Simulation summary

r2SCAN meta-GGA gives NbMn4Mo5 [P4/mmm, #123] (remark: doubtful) a density of states within about 0.2 eV of the Fermi energy of 0.962 states/eV per atom, a spin polarization near EF of 38.78 %, a polycrystalline shear modulus in the Voigt-Reuss-Hill approximation of 52.00 GPa, a VRH-averaged elastic modulus E of 140.2 GPa, an elastic stiffness c11 of 231.0 GPa and an elastic stiffness c12 of 132.5 GPa.
WC predicts that AtIBr2 [Cmc21, #36] has a calculated smallest direct gap of 0.807 eV.
PET-OMat-S (machine-learned potential) predicts that Y4C3 [I-43d, #220] has a frequency of the lowest Γ-point optical mode (negative values denote imaginary frequencies) of -36.06 1/cm.
EV93 predicts that SrGe2Te3 [Immm] (remark: doubtful) has a hole eff. mass (directional harmonic avg.) of 0.132 mₑ.